Computed values

| crystal | case | theory | remark | vacuum level of the positively polarized surface relative to the negatively polarized surface [eV] |
|---|---|---|---|---|
| a free-standing (011) film of 8 cation layers cut from polar orthorhombic (Pca21) ZrO2 | polar axis c, with 2 × (OH⁻ added on the positive face and H⁺ added on the negative face) per 38 Å² cell | r²SCAN+rVV10 | not checked against measurements; sensitive to the arrangement of H | 0.56 |
| unsupported 8-cation-layer (011) slab cleaved from ferroelectric o-HfO2 (Pca21) | polar axis c, with 1 × (O replaced by 2 F) on each face per 37 Å² cell | LDA on r²SCAN+rVV10 geometries | not checked against measurements; it may have no barrier to the lower form; only metastable | -1.17 |
| a free-standing (101) film of 8 cation layers cut from polar orthorhombic (Pca21) Hf0.5Zr0.5O2 | polar axis c, Hf and Zr in alternate planes, with 1 H2O taken up on each face and 1 × (H⁺ taken off on the positive face and H⁺ added on the negative face) per 37 Å² cell | r²SCAN on r²SCAN+rVV10 geometries | not checked against measurements; sensitive to the arrangement of H | -0.30 |